First-principles data

hydrogen interstitial (H_i) in amorphous InGaZnO4, mean over samples by HSE06 hybrid DFT (remark: a learned potential made the glass; the activation energy is too high, to judge by measurements) → long-range migration barrier from the lowest-energy site, charge state +1 1.39 eV